Simulation summary

formula; case; method; remark; principal ¹⁷⁷Hf hyperfine value (smallest in size) [MHz]; principal ¹⁷⁷Hf hyperfine value (middle in size) [MHz]; principal ¹⁷⁷Hf hyperfine value (largest in size) [MHz]
monoclinic HfO2; pair made of hafnium-site indium and an oxygen vacancy, charge +2, spin 1/2, on the O site with 3 Hf at a mean 2.08 Å, about C1 symmetry, nucleus: Hf with 7 O at 2.03 to 2.23 Å, 2.19 Å from the atom with the most spin; HSE; the isotropic part lacks core polarization; -12.8; -13.5; -14.1